At the rVV10 level, a P atom occupying a Se lattice site (PSe) (site 2 of 4) in SnZrHf$_{2}$Se$_{8}$ (space group P2/m) (on 1 of 16 sublattice sites) shows a N(E) within ~0.4 eV of E$_{F}$ of 0.313 states/eV per atom.
According to DFT (r2SCAN), a Mo atom occupying a Cu lattice site (MoCu) in Cu$_{3}$AsS$_{4}$ (space group P-43m) (on 1 of 12 sublattice sites) has a N(E) within ~0.4 eV of E$_{F}$ of 0.340 states/eV per atom.
At the DFT (r2SCAN) level, the (001) surface of Ti3MoC3 (space group Cmcm) (6.4 Å film) shows a N(E) within ~0.2 eV of E$_{F}$ of 0.358 states/eV per atom.
According to rev-vdW-DF2, the (110) face of BiAlS$_{2}$ (space group P2/c) (9.6-Å-thick slab) (remark: doubtful: it includes the strain energy of another functional's geometry) has a γ$_{surf}$ of 0.73 J m-2.